First-principles data

Crystal & Space group & Case & Theory & Result \\
\hline
CdO & No. 216 & -0.75% biaxial strain in the (001) plane & PET-OMat-S (machine-learned potential) & energy relative to the unstrained cell 0.292 meV/atom; mean in-plane stress, positive in tension -0.384 GPa \\
Pb4SnSe5 & No. 166 & -0.5% biaxial strain in the (0001) plane & GGA-PBEsol & energy relative to the unstrained cell 0.342 meV/atom; mean in-plane stress, positive in tension -0.374 GPa \\
ordered NiGe0.125Si0.875 & No. 8 & +1.6% biaxial strain in the (001) plane & PET-OMAD-S (machine-learned potential) & energy relative to the unstrained cell 3.762 meV/atom; mean in-plane stress, positive in tension 3.103 GPa \\
antifluorite K2Se & - & +1.5% biaxial strain in the (001) plane & LDA & energy relative to the unstrained cell 1.795 meV/atom; mean in-plane stress, positive in tension 0.546 GPa \\
PbZrO3 & No. 38 & +0.75% uniaxial strain along [010] & GGA-PBEsol & energy relative to the unstrained cell 0.409 meV/atom; uniaxial stress, positive in tension 1.344 GPa \\
Ba2LaNbO6 & No. 12 & -2% biaxial strain in the (001) plane & PET-OMAD-S+D3(BJ) (machine-learned potential) & energy relative to the unstrained cell 5.163 meV/atom; mean in-plane stress, positive in tension -2.809 GPa \\
WCrGe2Si2 & Amm2 & +2% biaxial strain in the (100) plane, other dimensions held & MACE-MPA-0 (machine-learned potential) & energy relative to the unstrained cell 14.10 meV/atom; mean in-plane stress, positive in tension 7.527 GPa \\
CaHBO3 & P21/c & +2% biaxial strain in the (001) plane, other dimensions held & GGA-PBE & energy relative to the unstrained cell 4.270 meV/atom; mean in-plane stress, positive in tension 3.485 GPa \\